Computed values

At the r2SCAN level, Ga2Si2O7 (space group C2/c) (temperature: 450, grain: 33) shows a mean lattice thermal conductivity with one isotope of each element at 450 K by the Boltzmann equation in r2SCAN of 7.97 W/(m K), a share of the heat-carrying phonons' scattering that is by four-phonon collisions at 450 K by the Boltzmann equation in r2SCAN of 10.9 % and a free path beyond which half of the heat is carried at 450 K by the Boltzmann equation in r2SCAN of 66.7 nm.